Calculated properties

r²SCAN predicts that Ba2IrO5 (Pnma) (remark: without scattering by spins) has a lattice thermal conductivity along a at 300 K by the Boltzmann equation in r2SCAN of 1.31 W/(m K), a lattice thermal conductivity along b at 300 K by the Boltzmann equation in r2SCAN of 2.39 W/(m K), a lattice thermal conductivity along c at 300 K by the Boltzmann equation in r2SCAN of 1.06 W/(m K), a mean lattice thermal conductivity with one isotope of each element at 300 K by the Boltzmann equation in r2SCAN of 1.60 W/(m K) and a lattice thermal conductivity in its best direction at 300 K by the Boltzmann equation in r2SCAN of 2.39 W/(m K).
r2SCAN+rVV10 predicts that TiGeTe4 (Cmc21) has a lattice thermal conductivity along a at 300 K by the Boltzmann equation in r2SCAN of 6.26 W/(m K), a lattice thermal conductivity along b at 300 K by the Boltzmann equation in r2SCAN of 0.86 W/(m K), a lattice thermal conductivity along c at 300 K by the Boltzmann equation in r2SCAN of 2.20 W/(m K), a free path beyond which half of the heat is carried at 300 K by the Boltzmann equation in r2SCAN of 33.1 nm, a mean lattice thermal conductivity with one isotope of each element at 300 K by the Boltzmann equation in r2SCAN of 3.17 W/(m K) and a share of the heat-carrying phonons' scattering that is by four-phonon collisions at 300 K by the Boltzmann equation in r2SCAN of 8.5 %.